{"compound": "4H-silicon carbide", "system": "phosphorus at an interstitial site, 4H host, orientation-averaged, defect in the +3 charge state, scattering by free electrons and holes omitted", "method": "HSE06 (partly with r2SCAN force constants) + T-matrix and Boltzmann transport", "remark": "the same calculation in r2SCAN missed its lab check on dopants that give free carriers; the defect's scattering is probably a little low; from a small supercell, whose images affect the defect strongly", "lattice thermal conductivity at 300 K (1e17 defects/cm³) [W/(m K)]": 471, "lattice thermal conductivity at 300 K (1e18 defects/cm³) [W/(m K)]": 464, "lattice thermal conductivity at 300 K (1e19 defects/cm³) [W/(m K)]": 413, "lattice thermal conductivity at 300 K (1e20 defects/cm³) [W/(m K)]": 266, "lattice thermal conductivity at 300 K (1e21 defects/cm³) [W/(m K)]": 122}